Computed values

gas-phase reaction SiI3OC(CH3)(CHC(CH3)(O)) → CH3CCC(CH3)O + SiI3OH
functional: r2SCAN-D4//PBE0-D3(BJ)
remark: the same calculation in ωB97M-V missed its lab check on main-group barriers
activation enthalpy at 298 K (one step): 297.3 kJ/mol

the gas-phase reaction TiCp(OMe)3 + H2 → TiH(OMe)3 + CpH
functional: r2SCAN-D4//PBE0-D3(BJ)
remark: not checked against measurements
activation enthalpy at 298 K (one step, from separated reactants): 184.2 kJ/mol

the gas-phase oxidative addition IrCl(CO)3 + SiH4 → IrH(SiH3)Cl(CO)3
functional: PBE0-D3(BJ)//ωB97X-D3(BJ)
remark: the same calculation in ωB97M-V missed its lab check on activation energies
activation enthalpy at 298 K (from separated reactants, singlet path): 5.9 kJ/mol

gas-phase abstraction Ru(CH2CHCHCH2)(PhEt) + H → Ru(cyclo[C(CH2CH2)CHCHCHCHCH])(CH2CHCHCH2) + H2, PhEt: ethylbenzene
functional: ωB97M-V//ωB97X-D3(BJ)
remark: this method missed its lab check on activation energies
activation enthalpy at 298 K (from separated reactants, doublet path): 38.3 kJ/mol

gas-phase reaction Al(EtCp)(CH3)2 → AlH(CH3)2 + cyclo[C(CHCH3)CHCHCHCH]
functional: ωB97M-V//PBE0-D3(BJ) in PySCF
remark: this method missed its lab check on main-group barriers; the saddle lies below the separated products; a bond opens before this saddle, over an unknown barrier
activation enthalpy at 298 K (one step): 174.1 kJ/mol

gas-phase reaction NbMe5 + NH3 → NbMe4(NH2) + CH4
functional: ωB97M-V//PBE0-D3(BJ)
remark: not checked against measurements; the barrier from the reactants' complex may be much higher
activation enthalpy at 298 K (one step, from separated reactants): 44.0 kJ/mol
Gibbs energy of activation at 298 K and 1 bar (one step, from separated reactants): 94 kJ/mol
Gibbs energy of activation at 500 K and 1 bar (one step, from separated reactants): 127 kJ/mol
Gibbs energy of activation at 700 K and 1 bar (one step, from separated reactants): 158 kJ/mol

gas-phase reaction CH3CH2SH + cyclo[OSiH2OSiH2] → CH3CH2SSiH2OSiH2OH, second reactant: a molecular model of a siloxane ring of two Si; surface modeled: silica
functional: CCSD(T)//ωB97X-D3(BJ)
remark: not checked against measurements
activation enthalpy at 298 K (from separated reactants, singlet path): 86.2 kJ/mol

gas-phase formation of Ga(CH3)2Cl and CH4 from Ga(CH3)3 and HCl by protonolysis
functional: ωB97M-V//ωB97X-D3(BJ)
remark: this method missed its lab check on activation energies
activation enthalpy at 298 K (from separated reactants, singlet path): 17.6 kJ/mol

gas-phase reaction Si(CH3)3(OCH3) + HOSiH2OSiH2OH → Si(CH3)3(OSiH2OSiH2OH) + CH3OH, path: proton relay through the neighboring OH; second reactant: a molecular model of a pair of neighbouring silanols; surface modeled: silica
functional: PW6B95-D3(BJ)//ωB97X-D3(BJ)
remark: not checked against measurements; the direct proton transfer may be lower
activation enthalpy at 298 K (from separated reactants, singlet path): 111.5 kJ/mol

gas-phase reaction La(nPr)3 → LaH(nPr)2 + propene
functional: ωB97M(2)//PBE0-D3(BJ)
remark: not checked against measurements; the saddle lies below the separated products
activation enthalpy at 298 K (one step): 76.5 kJ/mol

gas-phase reaction Si(NEtMe)(OMe)3 → Si(NHMe)(OMe)3 + C2H4
functional: ωB97M(2)//PBE0-D3(BJ)
remark: not checked against measurements
activation enthalpy at 298 K (one step): 287.4 kJ/mol

gas-phase reaction BMe2(NEtMe) → BMe2(NHMe) + C2H4
functional: ωB97M(2)//PBE0-D3(BJ)
remark: not checked against measurements
activation enthalpy at 298 K (one step): 343.5 kJ/mol

the gas-phase reaction AlH2(NEtMe) → AlH3 + MeN=CHMe
functional: ωB97M-V//PBE0-D3(BJ)
remark: not checked against measurements; the saddle lies below the separated products
activation enthalpy at 298 K (one step): 140.9 kJ/mol
Gibbs energy of activation at 298 K and 1 bar (one step): 144 kJ/mol
Gibbs energy of activation at 500 K and 1 bar (one step): 145 kJ/mol
Gibbs energy of activation at 700 K and 1 bar (one step): 147 kJ/mol

gas-phase reaction In(OEt)3 → InH(OEt)2 + MeCHO
functional: ωB97M(2)//PBE0-D3(BJ)
remark: not checked against measurements
activation enthalpy at 298 K (one step): 129.8 kJ/mol

gas-phase reaction Hf(MeCp)Et3 → Hf(MeCp)HEt2 + C2H4
functional: CCSD(T)//ωB97M-V
remark: not checked against measurements; the saddle lies below the separated products
activation enthalpy at 298 K (one step): 106.3 kJ/mol

gas-phase formation of NbBr4I and HBr from NbBr5 and HI by protonolysis
functional: PBE0-D3(BJ)//ωB97X-D3(BJ)
remark: the same calculation in ωB97M-V missed its lab check on activation energies
activation enthalpy at 298 K (from separated reactants, singlet path): 7.7 kJ/mol